Computed values

Within DFT (r2SCAN), HfCuSiAs [P4/nmm] is found to have a theoretical density of 9.03 g cm⁻³, a formation energy with respect to competing phases of 11 meV/atom, a cohesive energy of 5.04 eV per atom and a DOS at the Fermi level of 0.15 per eV per atom.
Al$_{3}$PdY$_{3}$Si$_{2}$ [P$\bar{6}$2m] was studied in DFT (r2SCAN), where its net magnetic moment μ equals 0.00 μB per atom.
NbScFe$_{2}$O$_{6}$ [P1] was studied in r2SCAN+U, where its enthalpy of formation equals -2.63 eV per atom.
Within r2SCAN linear response, mean field, FeCs$_{4}$S$_{5}$ [P$\bar{1}$] (transition: Néel) is found to have a Néel temperature in the mean-field approximation (linear response) of 1995 K.